HSE run on SrSnTeO6 (P312) finished: theoretical direct band gap = 4.82 eV, crystallographic density Dx = 5.44 g/cc, decomposition energy ΔEd (compound minus competing phases) = -35 meV/atom
r²SCAN run on Rb2LiAlF6 (Fm-3m), (111) surface (remark: may be polar) finished: surface energy γ = 0.83 J/m^2